{"formula": "transition state in the aqueous oxidation of the Si-Si bond of Si(SiH3)F2-SiH3 (a cluster model of silicon) by H2O2", "case": "no further explicit waters, etchant at 1 mol/L, one-step oxidation; at this point: 2 Si-O bonds form, Si-Si breaks, O-O breaks and H transfer", "xc": "ωB97M-V/SMD//B3LYP-D4", "remark": "a closed shell was kept, though an open one is lower; probably too high, as this functional overestimates saddles with a long O-O bond", "WBI of the Si–Si bond to the leaving group": 0.66, "IAO-derived charge of the silicon center [e]": 1.32, "IAO atomic charge on the departing Si atom [e]": 0.38, "Wiberg bond order of the Si–O bond being formed": 0.44}
{"formula": "earliest first-order saddle point in the aqueous HF2⁻ cleavage of the Si-Si linkage of Si(SiH3)F2-SiH3, a cluster representing silicon", "case": "2 further explicit waters, etchant at 1 mol/L, associative path; at this point: Si-F forms", "xc": "ωB97M-V/SMD//B3LYP-D4", "WBI of the Si–Si bond to the leaving group": 0.94, "IAO-derived charge of the silicon center [e]": 1.17, "IAO atomic charge on the departing Si atom [e]": 0.35, "Wiberg bond order of the Si–F bond being formed": 0.17}
{"formula": "first transition state in the aqueous oxidation of the Si-Si bond of Si(OH)3-Si(SiH3)(GeH3)2 (a cluster model of SiGe) by H2O2", "case": "3 further explicit waters, etchant at 1 mol/L, multistep oxidation; at this point: Si-O forms and H transfer", "xc": "ωB97M-V/SMD//B3LYP-D4", "WBI of the Si–Si bond to the leaving group": 0.83, "IAO-derived charge of the silicon center [e]": 1.56, "IAO atomic charge on the departing Si atom [e]": -0.19, "Wiberg bond order of the Si–O bond being formed": 0.35}
{"formula": "SiF3–Si(GeH3)3 molecule in water", "case": "before reaction begins at the bond denoted by the dash", "xc": "ωB97M-V/SMD//B3LYP-D4", "WBI of the Si–Si bond to the leaving group": 0.93, "IAO-derived charge of the silicon center [e]": 1.71, "IAO atomic charge on the departing Si atom [e]": -0.16, "highest occupied molecular orbital (HOMO) energy [eV]": -9.735, "E(LUMO) (may correspond to a diffuse state) [eV]": 0.892}
{"formula": "second intermediate in the aqueous oxidation of the Si-Si bond of SiF3-SiH2SiH3 (a cluster model of silicon) by HO2⁻", "case": "3 further explicit waters, etchant at 1 mol/L, multistep oxidation; at this point: adduct", "xc": "ωB97M-V/SMD//B3LYP-D4", "WBI of the Si–Si bond to the leaving group": 0.79, "IAO-derived charge of the silicon center [e]": 1.65, "IAO atomic charge on the departing Si atom [e]": 0.07}
{"formula": "third transition state in the aqueous cleavage of the Si-Si bond of SiF2-Si on an edge of a ten-atom cage cut from silicon and capped with H, as on a (100) face (a cluster model of silicon) by water (helped by NH3)", "case": "3 further explicit waters, etchant at 1 mol/L, associative path; at this point: Si-Si breaks", "xc": "ωB97M-V/SMD//B3LYP-D4", "WBI of the Si–Si bond to the leaving group": 0.10, "IAO-derived charge of the silicon center [e]": 1.62, "IAO atomic charge on the departing Si atom [e]": -0.42}
{"formula": "first intermediate in the aqueous cleavage of the Si-Si bond of Si(OH)3-Si(OH)3 (a cluster model of silicon) by OH⁻", "case": "3 further explicit waters, etchant at 1 mol/L, associative path; at this point: adduct", "xc": "ωB97M-V/SMD//B3LYP-D4", "WBI of the Si–Si bond to the leaving group": 0.78, "IAO-derived charge of the silicon center [e]": 1.42, "IAO atomic charge on the departing Si atom [e]": 1.41}
{"formula": "third saddle point in the aqueous-phase reaction of OH⁻ with the Si-Si bond of Si(SiH3)3-SiH3 (Si cluster model)", "case": "3 further explicit waters, etchant at 1 mol/L, associative path; at this point: H transfer", "xc": "ωB97M-V/SMD//B3LYP-D4", "WBI of the Si–Si bond to the leaving group": 0.03, "IAO-derived charge of the silicon center [e]": 0.49, "IAO atomic charge on the departing Si atom [e]": -0.08}
{"formula": "TS2 for the aqueous HO2⁻ oxidation of the Si-Si bond in the Si(OH)3-Si(SiH3)3 silicon cluster", "case": "3 further explicit waters, etchant at 1 mol/L, multistep oxidation; at this point: Si-O forms, Si-Si breaks, O-O breaks and H transfer", "xc": "ωB97M-V/SMD//B3LYP-D4", "WBI of the Si–Si bond to the leaving group": 0.55, "IAO-derived charge of the silicon center [e]": 1.68, "IAO atomic charge on the departing Si atom [e]": -0.26}
{"formula": "TS2 for the aqueous HO2⁻ oxidation of the Si-Si bond in the Si(SiH3)(OH)2-SiH3 silicon cluster", "case": "no further explicit waters, etchant at 1 mol/L, multistep oxidation; at this point: Si-O forms, Si-Si breaks and O-O breaks", "xc": "ωB97M-V/SMD//B3LYP-D4", "WBI of the Si–Si bond to the leaving group": 0.64, "IAO-derived charge of the silicon center [e]": 1.27, "IAO atomic charge on the departing Si atom [e]": 0.24}
{"formula": "the intermediate in the aqueous oxidation of the Si-Si bond of SiH(SiH3)2-SiH3 (a cluster model of silicon) by H2O2", "case": "4 further explicit waters, etchant at 1 mol/L, multistep oxidation; at this point: with the bond whole", "xc": "ωB97M-V/SMD//B3LYP-D4", "WBI of the Si–Si bond to the leaving group": 0.96, "IAO-derived charge of the silicon center [e]": -0.01, "IAO atomic charge on the departing Si atom [e]": 0.51}
{"formula": "the second transition state in the aqueous oxidation of the Si-Si bond of SiH(OH)-Si on an edge of a ten-atom cage cut from silicon and capped with H, as on a (100) face (a cluster model of silicon) by H2O2 with NH3", "case": "3 further explicit waters, etchant at 1 mol/L, its parts already together, multistep oxidation; at this point: Si-O forms, Si-Si breaks, O-O breaks and H transfer", "xc": "ωB97M-V/SMD//B3LYP-D4", "WBI of the Si–Si bond to the leaving group": 0.67, "IAO-derived charge of the silicon center [e]": 0.92, "IAO atomic charge on the departing Si atom [e]": -0.05}
{"formula": "third transition state in the aqueous cleavage of the Si-Si bond of SiF3-SiF3 (a cluster model of silicon) by F⁻", "case": "3 further explicit waters, etchant at 1 mol/L, associative path; at this point: Si-Si breaks", "xc": "ωB97M-V/SMD//B3LYP-D4", "WBI of the Si–Si bond to the leaving group": 0.08, "IAO-derived charge of the silicon center [e]": 2.04, "IAO atomic charge on the departing Si atom [e]": 0.99}
{"formula": "second transition state in the aqueous oxidation of the Si-Si bond of SiH(OSiH3)2-SiH3 (a cluster model of silicon's native oxide) by ClO⁻", "case": "3 further explicit waters, etchant at 1 mol/L, multistep oxidation; at this point: Si-O forms, Si-Si breaks and O-Cl breaks", "xc": "ωB97M-V/SMD//B3LYP-D4", "WBI of the Si–Si bond to the leaving group": 0.74, "IAO-derived charge of the silicon center [e]": 1.29, "IAO atomic charge on the departing Si atom [e]": 0.30}
{"formula": "the second transition state in the aqueous oxidation of the Si-Si bond of Si(SiH3)F2-SiH3 (a cluster model of silicon) by HO2⁻", "case": "2 further explicit waters, etchant at 1 mol/L, multistep oxidation; at this point: Si-O forms, Si-Si breaks, O-O breaks and H transfer", "xc": "ωB97M-V/SMD//B3LYP-D4", "WBI of the Si–Si bond to the leaving group": 0.68, "IAO-derived charge of the silicon center [e]": 1.30, "IAO atomic charge on the departing Si atom [e]": 0.27}
{"formula": "TS2 of the HF-mediated Si-Si bond cleavage in water for the silicon model cluster SiF3-SiH2SiH3", "case": "3 further explicit waters, etchant at 1 mol/L, associative path; at this point: Si-Si breaks and H transfer", "xc": "ωB97M-V/SMD//B3LYP-D4", "WBI of the Si–Si bond to the leaving group": 0.13, "IAO-derived charge of the silicon center [e]": 2.15, "IAO atomic charge on the departing Si atom [e]": -0.29}
{"formula": "the second intermediate in the aqueous cleavage of the Si-Si bond of SiF3-SiH(SiH3)2 (a cluster model of silicon) by HF2⁻", "case": "3 further explicit waters, etchant at 1 mol/L, associative path; at this point: adduct", "xc": "ωB97M-V/SMD//B3LYP-D4", "WBI of the Si–Si bond to the leaving group": 0.76, "IAO-derived charge of the silicon center [e]": 1.74, "IAO atomic charge on the departing Si atom [e]": -0.12}
{"formula": "Si(OH)3–Si(GeH3)3 molecule in water", "case": "before reaction begins at the bond denoted by the dash", "xc": "ωB97M-V/SMD//B3LYP-D4", "WBI of the Si–Si bond to the leaving group": 0.88, "IAO-derived charge of the silicon center [e]": 1.58, "IAO atomic charge on the departing Si atom [e]": -0.16, "highest occupied molecular orbital (HOMO) energy [eV]": -9.488, "E(LUMO) (may correspond to a diffuse state) [eV]": 0.775}